Calculated properties

With HSE06 on r²SCAN geometries, we obtain for an O atom (bonded to 2 Ga and 2 Zn; 3.79 Å from the defect) at an O vacancy (charge +2; the missing O was bonded to 1 Ga and 2 Zn; nearest metals Ga at 2.0 Å, Ga at 3.0 Å, Zn at 3.0 Å, Zn at 3.0 Å and Ga at 3.1 Å) in amorphous InGaZnO4 quenched at 270 K/ps (remark: such values missed their lab check; a learned potential made the glass; includes a lasting rearrangement of the glass) a C_Q(¹⁷O) of -3.18 MHz.